First-principles data

According to DFT-PBE, La5Ru2Pb (I4/mcm) has a formation energy from the elements of -0.38 eV per atom.
At the PBE0 level, cubic perovskite KCaF$_3$ shows a net magnetic moment μ of 0.00 μ_B/atom.
According to DFT-r2SCAN, BaBeTiO$_4$ (Cm) has a bulk modulus K of 72 GPa.
According to DFT-HSE06, CaHfO$_3$ (R3c) has a net magnetic moment μ of 0.00 μ_B/atom.